First-principles data

With harmonic transition-state theory on optB88-vdW//rev-vdW-DF2, we obtain for SiClF2* dissociation to SiClF* and F* on NiSi(010) with mixed Ni/Si termination (indexed with b < a < c) (remark: the same calculation in rev-vdW-DF2 missed its lab check on barriers) a lg(k_fwd/s⁻¹) at 200 °C of 8.3, a lg(k_fwd/s⁻¹) at 300 °C of 9.1, a lg(k_fwd/s⁻¹) at 400 °C of 9.7 and a log10 of the reverse rate constant in s⁻¹ at 300 °C, per site at unit coverages of 5.3.
Calculations on dissociative electron capture by gaseous GeFBr2 to give GeFBr + Br⁻ with PBE0-D3(BJ)//ωB97X-D3(BJ) (remark: not checked against measurements) yield a minimum energy thermochemically required for the reaction at 0 K of -1.81 eV.
Calculations on silicon substituting for aluminum at the (211) twin boundary in θ-CuAl2 (one solute atom per 0.74 nm²) with RPBE (remark: not checked against measurements) yield a Rice-Wang change in cleavage work per impurity atom (negative when embrittling), impurity at its minimum-energy site on either cleaved surface of -0.07 eV.
Calculations on gaseous Ir(thd) (name: (2,2,6,6-tetramethyl-3,5-heptanedionato)iridium) with ωB97M-V//ωB97X-D3(BJ) (remark: not checked against measurements) yield a vertical ionisation energy (VIE) of 6.60 eV, an adiabatic ionization potential of 6.58 eV and a vertical first electron affinity of 0.25 eV.
Calculations on the gas-phase dissociative ionization e⁻ + SiF2(OiPr) → SiF2⁺ + OiPr + 2 e⁻ with B2GP-PLYP-D3(BJ)//ωB97X-D3(BJ) (remark: not checked against measurements) yield a minimum energy thermochemically required for the reaction at 0 K of 13.65 eV.
Calculations on migration of the sodium interstitial in corundum (alumina) (path: the lowest for long-range travel within one plane, charge +1) with HSE06 hybrid DFT (remark: not checked against measurements) yield a ΔP_min, lowest principal value of the transition-state elastic dipole tensor less the orientational average of the ground-state one (P > 0 for expansion) of 2.2 eV, a second-largest eigenvalue of the migration dipole tensor P_sad − ⟨Pgs⟩, ground state averaged over its orientations, positive sign for dilation of 4.3 eV and a max. principal value of the migration dipole tensor, transition state minus orientational average of the ground state (> 0 for expansion) of 20.3 eV.
With ωB97M-V/C-PCM//B3LYP-D4, we obtain for Ge-O cleavage by aqueous acetic acid in a Ge(OH)3-OGe(OH)3 cluster representing GeO2 (3 further explicit waters, etchant at 1 mol/L, associative path) (remark: this method missed its lab check; the change with temperature is unreliable) a log10 of the per-bond transition state theory rate in s⁻¹ at 80 °C in 1 M etchant of 2.1.
Calculations on a free-standing 0.72 nm thick (110) film of Al3Sc [Pm-3m] (5 atomic layers, both faces Al-terminated, with 4.2 Cl atoms/nm² adsorbed in an ordered layer on the top face) with r2SCAN meta-GGA yield a density of states at the Fermi energy per conductor atom of 0.372 states/(eV atom).